rev-vdW-DF2 run on F–H bond scission in adsorbed HF on Ru(0001) with a F precoverage of 11.8 × 10^14 cm⁻², 1.02 nm² cell finished: F-H separation at the saddle point for the dissociating bond = 1.44 Å, magnitude of the imaginary vibrational wavenumber at the saddle point, slab kept rigid = 740 1/cm, net Bader charge on the adsorbate in the activated complex = -0.32 e, E_ZPE(TS) − E_ZPE(IS) = -0.13 eV